First-principles data

## B₂CoNi (Pmc2₁, #26)
DFT-PBEsol results
lattice constant a: 2.970 Å
lattice constant b: 3.876 Å
lattice constant c: 5.351 Å
density: 7.507 g/cm³
mean distance to the nearest neighbour: 1.940 Å

## MnCoPd2Ge8 (I4mm)
hybrid DFT (HSE06) results
remark: not the ground state
density of states within about 0.4 eV of the Fermi level: 0.365 states/eV per atom
spin polarisation near the Fermi level: -0.06 %
largest spin moment on one atom: 3.746 μB

## Mn₃MoPd₁₂ (P4/mmm, #123), at p = 1.5 GPa
DFT-PBEsol results
lattice constant a: 3.855 Å
lattice constant c: 15.42 Å
density: 11.15 g/cm³
mean distance to the nearest neighbour: 2.702 Å
shortest distance from Mo to its first shell of neighbours: 2.705 Å
longest distance from Mo to its first shell of neighbours: 2.726 Å

## KAlTe2 (P42/m), +1.5% biaxial strain in the (001) plane
WC results
calculated smallest direct gap: 2.528 eV